Simulation summary

| crystal | space group | case | functional | remark | result | lab value |
|---|---|---|---|---|---|---|
| YSi3N5 | P2_12_12_1 | vanadium dopant on an Y site | r2SCAN with HSE06 band edges | further charges may be stable | donor level (+/0) above E_v 1.15 eV; donor level (+/0) below E_c 3.99 eV; acceptor level (0/-) above E_v 2.61 eV; acceptor level (0/-) below E_c 2.54 eV; double acceptor level (-/2-) above E_v 4.76 eV; double acceptor level (-/2-) below E_c 0.38 eV | - |
| Sr2RhTaO6 | I4/m | La on Sr's site, in the growth that favours it most | r2SCAN with HSE06 band edges | further charges may be stable | formation energy E_f of the defect with charge +1 for a Fermi level at the top of the valence band -1.20 eV | - |
| magnesium zinc sulfide MgZnS2 | Pmc2_1 | Al dopant on a Zn site | HSE | - | donor level (+/0) above E_v 3.82 eV; donor level (+/0) below E_c 0.06 eV | - |
| Al11O15N | P1 | F dopant on an O site, site 1a at 0.5 1.0 0.25 | r2SCAN with HSE06 band edges | further charges may be stable | unpaired electron number in the q = +1 state 0.00; unpaired electron number in the q = 0 state 1 | - |
| ZB InP | - | H interstitial defect paired with a H interstitial defect | HSE | - | binding energy for E_F at the VBM (> 0 is attractive) -0.29 eV; binding energy for E_F at midgap (> 0 is attractive) 0.67 eV; binding energy for E_F at the CBM (> 0 is attractive) 1.92 eV; binding energy for neutral pair from neutral constituents (> 0 is attractive) 2.02 eV | - |
| Fe-Co compound FeCo7 | Fmmm | Co/Fe site exchange, charge: 0 | r²SCAN | - | total energy change on exchanging the positions of two nearby atoms -0.03 eV | - |
| zinc-blende GaN | F-43m | neutral N vacancy, N-rich | r²SCAN | - | formation energy without structural relaxation 3.82 eV | - |
| chalcopyrite CdGeAs2 | - | As vacancy, in the growth that favours it most | r2SCAN+rVV10 with HSE06 band edges | further charges may be stable | formation energy E_f of the defect with charge +1 for a Fermi level at the top of the valence band 1.96 eV; formation energy E_f of the defect with charge 0 for a Fermi level at the top of the valence band 1.86 eV; formation energy E_f of the defect with charge -1 for a Fermi level at the top of the valence band 1.91 eV; formation energy E_f of the defect with charge -2 for a Fermi level at the top of the valence band 3.02 eV | - |
| beta-Si3N4 | P63/m | Al on Si's site next to Ge on Si's site | PBE0 | Al_Si–Ge_Si(-3) has rearranged away from the named sites; some electrons of Al_Si–Ge_Si(-3) may be the host's own | binding energy for Al_Si (q = -1) + Ge_Si (q = -2) -> (Al_Si–Ge_Si) (q = -3) (> 0 is attractive) -0.68 eV | - |
| monoclinic HfO2 | P21/c | Sn on Hf's site next to Sn on Hf's site | HSE | some electrons of Sn_Hf–Sn_Hf(-4) may be the host's own; the host may rearrange around Sn_Hf–Sn_Hf(-4); shallow levels aren't counted | minimum stable charge -4 e | - |
| Ta3Ga2 | P4/mbm | (211) surface, ending in Ta over 2 Ga and, on the other side, ending in Ta over Ta and 2 Ga | r²SCAN | - | average surface energy 2.44 J/m^2; average tensile surface stress (τ_11 + τ_22)/2 2.6 N/m | - |
| tetragonal PbTiO3 | P4mm | interstitial Cr, in the growth that favours it most | r2SCAN with HSE06 band edges | further charges may be stable | formation energy E_f of the defect with charge +6 for a Fermi level at the top of the valence band -2.53 eV; formation energy E_f of the defect with charge +4 for a Fermi level at the top of the valence band -2.29 eV; formation energy E_f of the defect with charge +3 for a Fermi level at the top of the valence band -2.04 eV; formation energy E_f of the defect with charge +2 for a Fermi level at the top of the valence band -1.19 eV; formation energy E_f of the defect with charge +1 for a Fermi level at the top of the valence band 1.71 eV | - |
| MgNb3O8 | Cm | (010) surface, ending in half a plane of MgNb3O8 over MgNb3O8 | r²SCAN | - | workfunction 3.77 eV | - |
| (10-11)-oriented WC-type MoN surface | - | N termination above Mo and, on the other side, Mo termination above N | r²SCAN | - | average surface energy 1.79 J/m^2; average tensile surface stress (τ_11 + τ_22)/2 3.9 N/m | - |
| Tb3CuSiSe7 | P6_3 | Tb vacancy | r2SCAN with HSE06 band edges | further charges may be stable | number of unpaired electrons outside 4f shells in charge state +1 0.00; number of unpaired electrons outside 4f shells in charge state -1 0.00; number of unpaired electrons outside 4f shells in charge state -2 1; number of unpaired electrons outside 4f shells in charge state -3 0.00 | - |
| GaAs | F-43m | Hf migration by the interstitial mechanism, zinc-blende, charge +1, unpaired electrons: 3 | r²SCAN | The search reached its limit of time before it had tried every likely hop, so a lower path is likelier than usual; If the spin changes on the way, to 1 unpaired electrons, the barrier in r2SCAN could be as low as 0.88 eV | 3D migration energy barrier E_m 1.72 eV | - |
| (011)-oriented Mn3(PO4)2 surface | P2_1/c | a half layer of O termination above Mn, a half layer of O and P, from the bulk band edges | r2SCAN+U | - | EA 2.85 eV | - |
| ZnO | P63mc | (10-10) surface, ending in Zn3O3 over Zn3O3, from the bulk band edges | r²SCAN | - | EA 4.99 eV | ZnO (wurtzite, P63mc): electron affinity 4.35 eV |
| Ag2TeS3 | Cc | S interstitial | r2SCAN with HSE06 band edges | - | double acceptor level (-/2-) above E_v 2.19 eV; double acceptor level (-/2-) below E_c 0.08 eV | - |
| Sr6IrAu | C2/m | - | r2SCAN+rVV10 | - | shortest Sr–Ir bond length 2.91 Å; shortest Sr–Au bond length 3.10 Å | - |
| ScZrN2 | P4/mmm | (110) surface, ending in ScZrN2 over ScZrN2 | r²SCAN | - | mean in-plane tensile surface stress 3.1 N/m | - |
| lutetium tin oxide Lu2Sn2O7 | Fd-3m | O interstitial | HSE | further charges may be stable | transition level (0/2-) above E_v 1.86 eV; transition level (0/2-) below E_c 2.56 eV | - |
| (10-10)-oriented Ho2O2S surface | P-3m1 | a half layer of S termination above HoO, from the bulk band edges | r²SCAN | 4f levels left out | EA 2.88 eV | - |
| PuTeCl | P2_1/m | - | r2SCAN+rVV10 | - | calculated minimum vertical gap between the valence and conduction bands 0.61 eV; bandgap calculated with spin–orbit coupling (SOC) 0.53 eV | - |